DFT results

chalcopyrite CuInTe2, -3% strain along [100], no Poisson relaxation; r2SCAN+SOC; strain energy per atom 5.857 meV/atom; stress along the uniaxial loading direction (positive for tension) -2.096 GPa
rhombohedral indium telluride InTe [R3m, no. 160], biaxial ε_∥ = -3%, (0001) plane; r2SCAN+D3(BJ); strain energy per atom 14.59 meV/atom; average in-plane stress (tensile positive) -2.247 GPa
beta-LiAl [Fd-3m], +2.25% biaxial strain in the (110) plane, other dimensions held; PET-MAD-S 1.6 (machine-learned potential); strain energy per atom 5.722 meV/atom; average in-plane stress (tensile positive) 2.478 GPa
Zn3Al2S5Se [R3], -1.5% biaxial strain in the (0001) plane; MACE-MPA-0 (machine-learned potential); strain energy per atom 3.247 meV/atom; average in-plane stress (tensile positive) -1.623 GPa
KSr2O6I [R-3], -0.75% biaxial strain in the (11-20) plane; DFT (r2SCAN); strain energy per atom 0.594 meV/atom; average in-plane stress (tensile positive) -0.822 GPa
Mg3Cd3Se5Te [P3m1], -1.6% uniaxial strain along [0001]; MACE-MPA-0 (machine-learned potential); strain energy per atom 1.223 meV/atom; stress along the uniaxial loading direction (positive for tension) -0.813 GPa
monoclinic La6AsP3Se2 [C2, no. 5], biaxially strained by +2.4% in the (100) plane, cell otherwise fixed; PET-OMat-S (machine-learned potential); strain energy per atom 14.77 meV/atom; average in-plane stress (tensile positive) 3.361 GPa
tetragonal cerium iron germanide CeFeGe3 [I4mm, no. 107], uniaxial strain ∥ [001]: +2%; DFT (PBEsol); strain energy per atom 2.902 meV/atom; stress along the uniaxial loading direction (positive for tension) 2.842 GPa